{"compound": "CsPdH", "space_group": "Cmcm", "method": "HSE06 hybrid DFT", "theoretical band-gap energy [eV]": 2.11}